DFT results

TaTiN<sub>2</sub> (I4<sub>1</sub>/amd, tetragonal), diffusion of nitrogen-site rhodium via nitrogen vacancies, an ordered alloy / RPBE on r²SCAN geometries (remark: the same calculation in r2SCAN missed its lab check; diffusion in real samples may be far faster) / equilibrium-vacancy diffusion activation energy with the chemical potential set by N<sub>2</sub> 3.45 eV
polar Pca2₁ HfO<sub>2</sub> with cation-site La and anion-site H fractions of 6.25% and 3.12% respectively, stress-free, one quasi-random Hf30La2O62H2 cell, single domain, axis 1 the long one and 3 along the polarization as counted from fluorite / r²SCAN+rVV10 (remark: not checked against measurements) / piezoelectric coefficient e<sub>33</sub> -1.46 C/m2 / piezoelectric coefficient e<sub>31</sub> -1.62 C/m2 / piezoelectric coefficient e<sub>32</sub> -1.44 C/m2 / piezoelectric coefficient e<sub>15</sub> -0.26 C/m2 / piezoelectric coefficient e<sub>24</sub> 0.55 C/m2
reaction Co(tmeda)Cl2* → Co(CH3N(CH3)CH2CHN(CH3)CH3)Cl2* + H* on Si-terminated CoSi2(111) precovered with 5.4 CH3 per nm², 1.49 nm² cell, tmeda: tetramethylethylenediamine / harmonic transition-state theory on rev-vdW-DF2 (remark: this method missed its lab check on clean surfaces' barriers; the surface itself rearranges; any barrier to entering the layer is left out; only an estimate, as no saddle converged; may be too fast, as any rise to the separated fragments isn't counted) / log10 of the unblocked reaction probability per gas-surface encounter at 300 °C (no blocking by the layer) 0.0
bare W(110), C atom (bonded to H and 2 C, and to 2 W of the surface) of intact adsorbed benzaldehyde, coverage 0.88 per nm² / PBEsol ΔSCF on r²SCAN+rVV10 geometries (remark: its lab check passed, but had no case like this) / binding energy of the C 1s photoemission line (zero at the Fermi level, calibrated using one measured line) 284.75 eV
adsorbate-free Ti (0001) facet, surface Ti atom (bonded to 10 Ti, and to Si of the adsorbate; 0.3 Å below the adsorbate-free surface's top heavy atom) beside the adsorbed product of the step SiH4 → SiH3* + H*, coverage 0.84 per nm² / r²SCAN+rVV10 (remark: the product may have lower forms) / shortest Ti–Ti bond 2.67 Å / length of the longest titanium–titanium bond 3.69 Å / bond length between surface Ti and adsorbate Si 2.54 Å
Hf (hafnium) (P6<sub>3</sub>/mmc, hexagonal), Y<sub>Hf</sub> / PBEsol on r²SCAN geometries (remark: not checked against measurements) / E<sub>sol</sub>(Y) vs. bulk Y 0.40 eV
Fe_6/O-TiN(111) (full O layer on the next N sites), lowest form found, unreacted with the surface / r²SCAN+rVV10 (remark: this method missed its lab check; rests on an intact structure that is metastable against reacting with the surface; an idealized termination) / reaction energy for dissociation into adsorbed fragments of 3 and 3 atoms 2.04 eV
α-cristobalite SiO2(101) with 4.9 single silanols per nm², band of the Si-O stretch of OH bonded to Si and Zr (one mode per cell) at the reacting site before the step Zr-O-H* + HfCl4 → Zr-O-HfCl3* + HCl (earlier: ZrCl4 binds at O-H and loses Cl as HCl, then H2O replaces the grafted group's Cl with OH, releasing HCl (three times)), 1.6 nm² cell / DFT-PBEsol (remark: not checked against measurements) / IR intensity per cell from the dynamic dipole normal to the surface 16 km/mol
polar Pca2₁ ZrO<sub>2</sub> with cation-site Gd and anion-site F fractions of 12.5% and 6.25% respectively, stress-free, one quasi-random Zr28Gd4O60F4 cell, uniform polarization reversal with the polar and spacer layers swapping roles / DFT-PBEsol (remark: the same calculation in r2SCAN+rVV10 missed its lab check; real films switch at far lower fields) / intrinsic coercive field from the maximum slope of the switching path, forward 10.0 MV/cm / intrinsic switching field from the maximum slope of the energy path, backward 4.6 MV/cm
intralayer interstitial Mo_i in unsupported monolayer MoSi<sub>2</sub>N<sub>4</sub> / rev-vdW-DF2 (remark: the same atoms are lower as another defect; not checked against measurements) / E<sub>f</sub>(q = 0), μ_Mo = μ(bcc Mo) 8.01 eV
HCOO(ads) on Ru(10-15) at a preadsorbed p-cymene coverage of 0.6 nm⁻², 1.69 nm² cell, cymene: p-cymene / rev-vdW-DF2 (remark: the search may have missed a lower arrangement of the layer) / smallest bond length between O of the adsorbate and Ru of the surface 2.08 Å / longest intra-adsorbate O-C bond length 1.27 Å / d(C–H) in the adsorbate 1.11 Å
HCOOH* → HCOO* + H* on Mo(110) precovered with 3.6 PF<sub>3</sub>/nm², 1.12 nm² cell / harmonic transition-state theory on optB88-vdW//rev-vdW-DF2 (remark: the same calculation in rev-vdW-DF2 missed its lab check on clean surfaces' barriers; any barrier to entering the layer is left out) / log10 of the unblocked reaction probability per gas-surface encounter at 300 °C (no blocking by the layer) 0.0